Calculated properties

formula; system; method; shortest O-Ru contact [Å]; QTAIM (Bader) atomic charge of the O solute [e]; normal expansion relative to the clean grain boundary [Å]
O at the (10-13)[1-210] symmetric tilt grain boundary in hcp Ru; interstitial, 1.5 solute atoms per nm²; DFT (r2SCAN); 1.95; -1.01; 0.07